Simulation summary

We ran DFT-r2SCAN on PdPt₂Ge (C2/m) and found that its atomic volume is 15.2 Å³/atom.
When Rh₂ErB₂C (I4/mmm) is calculated with DFT-r2SCAN, the atomic volume is 12.1 Å³/atom.
We ran r2SCAN+U on Co₃YBa₄O₁₂ (Cm) and found that its atomic volume is 13.6 Å³/atom.
When Ba₃O₂S (P-3m1) is calculated with DFT-r2SCAN, the atomic volume is 24.7 Å³/atom.
We ran r2SCAN+rVV10 on InZnLaTe₃ (P2₁/m) and found that its atomic volume is 34.6 Å³/atom.
We ran r2SCAN+U on Cu2MnCr3O8 (R-3m) and found that its atomic volume is 10.3 Å³/atom.
When ULa₂K₂Se₆ (C2/m) is calculated with r2SCAN+rVV10, the atomic volume is 33.7 Å³/atom.
We ran DFT-r2SCAN on Ga₂Cu₂Ba₃ (C2/m) and found that its atomic volume is 30.6 Å³/atom.
We ran DFT-r2SCAN on Y2Co2Ag (Cmmm) and found that its atomic volume is 20.1 Å³/atom.
We ran DFT-r2SCAN on Mg2Rh2Si (P4/mbm) and found that its atomic volume is 15.9 Å³/atom.
When Al₅Zn₇Ca (Imm2) is calculated with DFT-r2SCAN, the atomic volume is 16.5 Å³/atom.
We ran DFT-r2SCAN on AgCu₁₀Ca (Pmmm) and found that its atomic volume is 14.0 Å³/atom.
When W₄V₅Nb₂ (P-1) is calculated with DFT-r2SCAN, the atomic volume is 15.1 Å³/atom.
We ran r2SCAN+rVV10 on HfHo₂Rb₂S₆ (C2/m) and found that its atomic volume is 27.5 Å³/atom.
When C₂₄H₃₆N₁₀Ni (P-1) is calculated with r2SCAN+rVV10, the atomic volume is 8.5 Å³/atom.
When Nb8Ni2PdSb4 (I-42m) is calculated with DFT-r2SCAN, the atomic volume is 18.1 Å³/atom.
When Ag10Ge4O13 (P-1) is calculated with DFT-r2SCAN, the atomic volume is 14.4 Å³/atom.
We ran DFT-r2SCAN on CrMn₃Na₃S₈ (R-3m) and found that its atomic volume is 19.1 Å³/atom.
When MgZrRh2 (P4/mmm) is calculated with DFT-r2SCAN, the atomic volume is 16.3 Å³/atom.
We ran r2SCAN+rVV10 on PaSrK₂Se₄ (P2/m) and found that its atomic volume is 31.1 Å³/atom.
We ran DFT-r2SCAN on Pt₂Pd₅V (Pbam) and found that its atomic volume is 14.7 Å³/atom.
We ran r2SCAN+rVV10 on PuRa₂S₆ (P4₂/nmc) and found that its atomic volume is 26.9 Å³/atom.
When ScRaF₅ (Cmcm) is calculated with DFT-r2SCAN, the atomic volume is 14.3 Å³/atom.
When ZrCs₂Te₃O₁₂ (R-3m) is calculated with DFT-r2SCAN, the atomic volume is 15.4 Å³/atom.